DFT results

We ran TASK on Ga5P2As2Sb (#119) and found that its m_h* (harmonic average over directions) is 0.190 m_e.

We ran GGA-PBEsol on Ba4N2HI (#166) (remark: doubtful) and found that its m_h* (harmonic average over directions) is 1.149 m_e.

We ran GGA-PBEsol on TiOsAl2 (#216) and found that its m_h* (harmonic average over directions) is 0.557 m_e.

We ran LDA on Rb2PoCl6 (#87) and found that its m_h* (harmonic average over directions) is 1.510 m_e.

When Ba5N2S2 (#12) is calculated with GGA-PBEsol, the m_h* (harmonic average over directions) is 1.890 m_e, the G_H is 14.90 GPa, the E_VRH is 39.85 GPa, the ω_max(Γ) of the simulation cell is 344.9 1/cm, the Poisson's ratio (Voigt–Reuss–Hill average) is 0.338 and the v_L (polycrystal) is 3.486 km/s.

When Mg3Ge2CN6 (#12) is calculated with revTPSS, the m_h* (harmonic average over directions) is 0.943 m_e.

When SrSeF6 (#12) is calculated with r²SCAN (remark: doubtful), the m_h* (harmonic average over directions) is 1.751 m_e.

We ran TASK on LiHfNO (#59) (remark: doubtful) and found that its m_h* (harmonic average over directions) is 0.420 m_e.

When FrNa2AsO4 (#121) is calculated with r²SCAN (remark: doubtful), the m_h* (harmonic average over directions) is 1.436 m_e.

When Mg4SiGeO8 (#156) is calculated with r²SCAN, the m_h* (harmonic average over directions) is 3.844 m_e, the ω_max(Γ) of the simulation cell is 955.7 1/cm and the E_mix (ref. Mg2SiO4 and Mg2GeO4, both P-3m1) is 1.313 meV atom⁻¹.

We ran r²SCAN on Sc3InO6 (#164) and found that its m_h* (harmonic average over directions) is 0.882 m_e.

We ran MS1 on Ca6SnO8 (#225) (remark: doubtful) and found that its m_h* (harmonic average over directions) is 2.987 m_e.